DFT results

We ran transition-state theory on HSE06-D3(BJ)//r²SCAN+rVV10 on the reaction SiH3* + H* → SiH2* + H2(g) (elimination from an adsorbed fragment; the group's H leaves with the other site's H, and its Si atom bonds to that site) at neighbouring atoms of two dimers in one row (Si-SiH3 and Si-H) on hydrogen-passivated (2×1) reconstruction of the silicon (001) surface, outside the reaction site (2.36 nm² simulation cell) (remark: not checked against measurements) and found that its log10 k (k in s⁻¹) at 400 °C is -10.2, its log10 k (k in s⁻¹) at 600 °C is -4.9, its log10 k (k in s⁻¹) at 800 °C is -1.6 and its log10 k (k in s⁻¹) at 1000 °C is 0.7.

We ran transition-state theory on rev-vdW-DF2//r²SCAN+rVV10 on the reaction Si3H8(g) → SiH(SiH3)2* + H* (dissociative adsorption; SiH(SiH3)2 goes to the Ge atom and H to the Si atom) at the two atoms of one dimer (bare Si and bare Ge) on clean Si(001) 2×1 (2.36 nm² simulation cell) (remark: r2SCAN+rVV10 missed its lab check on barriers) and found that its log10 of the rate coefficient in s⁻¹ for crossing the barrier out of the adsorbed state at 800 °C is 9.9 and its log10 of the rate coefficient in s⁻¹ for crossing the barrier out of the adsorbed state at 1000 °C is 10.1.

We ran transition-state theory on rev-vdW-DF2//r²SCAN+rVV10 on the reaction O-H* + O-MoCl4* → (O)2MoCl3* + HCl (later ligand exchange; following O-H* + MoCl5 → O-MoCl4* + HCl; the grafted Mo is bonded to one O and one OH of the surface) on amorphous SiO$_{2}$ with a surface OH concentration of 4.1 per nm² (1.45 nm² simulation cell) (remark: r2SCAN+rVV10 missed its lab check on barriers; a higher saddle may lie on the way; one patch of a glass that a learned potential made; the products lie above the transition state) and found that its log10 k (k in s⁻¹) at 100 °C is 6.6, its log10 k (k in s⁻¹) at 200 °C is 7.7, its log10 k (k in s⁻¹) at 300 °C is 8.5 and its log10 k (k in s⁻¹) at 400 °C is 9.0.

When the reaction S (adatom) + Si (top layer) → S (top layer) + Si (adatom) (an adatom's exchange into the top layer) on clean Si(001)-(2×1) surface, ε$_{xx}$ = ε$_{yy}$ = +1.5% (2.44 nm² simulation cell) is calculated with transition-state theory on RPBE//r²SCAN+rVV10 (remark: not checked against measurements; a bare dimer is flat rather than buckled in some state; a higher saddle may lie on the way; a structure isn't fully relaxed; its electronic state is in doubt; on this stretched face a flat dimer may be lower; the path was followed in a higher electronic state), the log10 k (k in s⁻¹) at 400 °C is 0.4, the log10 k (k in s⁻¹) at 600 °C is 3.4, the log10 k (k in s⁻¹) at 800 °C is 5.2 and the log10 k (k in s⁻¹) at 1000 °C is 6.5.

When the etch step (*N)SiF3 + HF(g) + H2O(g) → *NH + H2O(g) + SiF4(g) (HF breaking the last Si-N back bond, with H2O as the proton's relay; once the site has reacted with 2 HF; the site also has a dative bond to *NH2) on amorphous Si3N4 with 4.3 NH2 and 4.3 NH per nm² (at the Si that starts bonded to F at 1.61, F at 1.61, F at 1.63, N at 1.72 and N at 2.15 Å, whose 1.72 Å bond breaks, 1.16 nm² cell) is calculated with transition-state theory on HSE06-D3(BJ)//r²SCAN+rVV10 (remark: r2SCAN+rVV10 missed its lab check on barriers; a higher saddle may lie on the way; its edge-sharing tetrahedra may be unusually reactive; one patch of a glass that a learned potential made; one site of one small amorphous model; the surface is metastable, as it has a lower form), the common logarithm of the rate coefficient in s⁻¹ for crossing the barrier from the adsorbed state at 25 °C is -11.8, the common logarithm of the rate coefficient in s⁻¹ for crossing the barrier from the adsorbed state at 250 °C is -1.8 and the common logarithm of the rate coefficient in s⁻¹ for crossing the barrier from the adsorbed state at 600 °C is 3.5.

When the etch step *WOCl + *Cl → WOCl2(g) (the W is an adatom, and takes Cl from the terrace) on W(110) with 5.3 Cl per nm² on its terrace (1.13 nm² cell) is calculated with transition-state theory on RPBE//r²SCAN+rVV10 (remark: not checked against measurements; the products lie above the transition state), the log10 k for crossing the barrier at 25 °C (k in s⁻¹) is 3.3, the log10 k for crossing the barrier at 250 °C (k in s⁻¹) is 7.5 and the log10 k for crossing the barrier at 600 °C (k in s⁻¹) is 9.8.

We ran transition-state theory on r²SCAN+rVV10 on the etch step *CuBr + *Br → CuBr2(g) (the Cu is an adatom, and takes Br from the terrace) on Cu(100) bearing 1.0 terrace Br per nm² (in-plane supercell area: 1.01 nm2) (remark: not checked against measurements; a higher saddle may lie on the way; the products lie above the transition state) and found that its log10 k for crossing the barrier at 25 °C (k in s⁻¹) is 9.5, its log10 k for crossing the barrier at 250 °C (k in s⁻¹) is 10.7 and its log10 k for crossing the barrier at 600 °C (k in s⁻¹) is 11.4.

We ran transition-state theory on HSE06-D3(BJ)//r²SCAN+rVV10 on the reaction F* + H* → HF(g) (recombinative desorption) at two neighbouring atoms of a step's edge (C-F and C-H) on stepped (0001) surface of 4H-SiC (bilayer step height), all other surface sites capped by H (2.62 nm² simulation cell) (remark: r2SCAN+rVV10 missed its lab check on barriers; a higher saddle may lie on the way; a spin crossing wasn't calculated; other bonds change too; the surface rearranged as it relaxed) and found that its log10 k (k in s⁻¹) at 1100 °C is 1.8, its log10 k (k in s⁻¹) at 1350 °C is 3.8 and its log10 k (k in s⁻¹) at 1600 °C is 5.3.

We ran transition-state theory on r²SCAN+rVV10 on the reaction Ru(dmbd)(CO)3 → C9H9O3Ru* + H* (dissociative adsorption; dmbd = 2,3-dimethylbutadiene) on bare Ru(0001) (1.01 nm² cell) (remark: this method missed its lab check on barriers; a lower path may exist) and found that its log10 of the rate coefficient in s⁻¹ for crossing the barrier out of the adsorbed state at 100 °C is -2.4, its log10 of the rate coefficient in s⁻¹ for crossing the barrier out of the adsorbed state at 200 °C is 0.8, its log10 of the rate coefficient in s⁻¹ for crossing the barrier out of the adsorbed state at 300 °C is 3.0 and its log10 of the rate coefficient in s⁻¹ for crossing the barrier out of the adsorbed state at 400 °C is 4.5.

When the reaction Al (adatom) + Ge (top layer) → Al (top layer) + Ge (adatom) (an adatom's exchange into the top layer) on clean Ge(001)-2×1 (2.56 nm² cell) is calculated with transition-state theory on RPBE//r²SCAN+rVV10 (remark: not checked against measurements), the log10 k (k in s⁻¹) at 300 °C is 9.3, the log10 k (k in s⁻¹) at 400 °C is 9.8 and the log10 k (k in s⁻¹) at 500 °C is 10.2.

We ran transition-state theory on rev-vdW-DF2//r²SCAN+rVV10 on the ligand transfer F* + NbCl5 → Cl* + NbFCl4, which hands Cl to a top Ga atom (originally bonded to 3 F and 2 O) on β-Ga$_{2}$O$_{3}$(010) slab with a fluorinated surface holding 11.6 F per nm² (in-plane supercell area: 1.37 nm2) (remark: r2SCAN+rVV10 missed its lab check on barriers; a higher saddle may lie on the way; a lower path may exist; the products lie above the transition state; the surface is metastable, as it has a lower form) and found that its log10 of the unimolecular rate constant in s⁻¹ at 150 °C, adsorbed state to transition state is 6.3, its log10 of the unimolecular rate constant in s⁻¹ at 250 °C, adsorbed state to transition state is 7.5 and its log10 of the unimolecular rate constant in s⁻¹ at 350 °C, adsorbed state to transition state is 8.2.

We ran transition-state theory on ωB97M-V//r²SCAN+rVV10 on the reaction O-H* + HfBr4 → O-HfBr3* + HBr (first ligand exchange) on hydroxylated m-HfO$_{2}$($\bar{1}$11) with 2.3 terminal and 2.3 bridging OH groups per nm² (1.31 nm² simulation cell) (remark: r2SCAN+rVV10 missed its lab check on barriers; a lower path may exist; other bonds change too; the products lie above the transition state) and found that its log10 of the rate coefficient in s⁻¹ for crossing the barrier out of the adsorbed state at 100 °C is 1.4, its log10 of the rate coefficient in s⁻¹ for crossing the barrier out of the adsorbed state at 200 °C is 3.8, its log10 of the rate coefficient in s⁻¹ for crossing the barrier out of the adsorbed state at 300 °C is 5.3 and its log10 of the rate coefficient in s⁻¹ for crossing the barrier out of the adsorbed state at 400 °C is 6.4.